First-principles data

With r²SCAN+rVV10, we obtain for CoSi₂(111) with Si–Co–Si trilayer termination and 16.4 N atoms nm⁻² adsorbed on the initially clean surface (1.10 nm² slab cell) (remark: a rebuilt layer, which a real surface needn't reach; from a provisional projection; r2SCAN+rVV10's magnetism here may be an artefact) a mean N-Si ICOHP for added N bonded to 3 Si of -7.82 eV and an ICOBI_avg (N–Si) for added N with 3 N–Si bonds of 0.78.